amorphous silicon phosphorus boron oxide (Si0.73P0.16B0.11O2.025) by r²SCAN+rVV10 (remark: a learned potential made the glass) → harmonic c_V at 500 K 0.983 kJ/(kg K), harmonic c_V at 600 K 1.05 kJ/(kg K)
amorphous Ge-Te-As (39 at.% Te and 20 at.% As, balance Ge) by r²SCAN+rVV10 (remark: a learned potential made the glass) → harmonic c_V at 100 K 0.195 kJ/(kg K), harmonic c_V at 150 K 0.227 kJ/(kg K), harmonic c_V at 200 K 0.241 kJ/(kg K), harmonic c_V at 250 K 0.249 kJ/(kg K), harmonic c_V at 300 K 0.253 kJ/(kg K), harmonic c_V at 400 K 0.258 kJ/(kg K)